{"formula": "ZrMnFe", "sg": "Cmcm", "xc": "r2SCAN", "cell volume per atom [A^3/atom]": 15}
{"formula": "LaCCl", "sg": "C2/m", "xc": "r²SCAN+rVV10", "cell volume per atom [A^3/atom]": 23}
{"formula": "Tl₄TiO₄", "sg": "P4₂/n", "xc": "r2SCAN", "cell volume per atom [A^3/atom]": 22}
{"formula": "MoNi₄P", "sg": "Pm", "xc": "r2SCAN", "cell volume per atom [A^3/atom]": 11}